DFT results

According to revTPSS, ordered RbAuI1.5Cl1.5 [P1, triclinic] (remark: doubtful: it includes the strain energy of another functional's geometry) has an energy relative to the composition-weighted average of RbAuI3 and RbAuCl3 in their C2/m forms of 3.402 meV atom⁻¹.